Calculated properties

| Crystal | Symmetry | Functional | Result |
|---|---|---|---|
| Rb2CdSiO4 | C2221 | DFT (r2SCAN) | mean Bader effective charge Q_B of Rb 0.85 e; mean Bader effective charge Q_B of Cd 1.30 e; mean Bader effective charge Q_B of Si 3.29 e; mean Bader effective charge Q_B of O -1.57 e |
| Mn3OF5 | No. 8 | r2SCAN+U | atomic volume 12.4 Å3/atom |